Simulation summary

r2SCAN+rVV10 predicts that Hf$_{0.5}$Zr$_{0.5}$O$_2$ in the polar orthorhombic Pca2_1 structure doped with Si at 3.12% of cation sites and containing uncompensated O vacancies at 1.56% of O sites (zero external stress, single Zr$_{16}$Hf$_{15}$SiO$_{63}$ SQS cell, lowest-lying free (unconstrained) switching path found, 32-f.u. cell) (remark: the saddle is unconfirmed) has a cell volume per cation at the saddle point of 33.75 Å³ and a computed band gap (at the transition state) of 2.53 eV.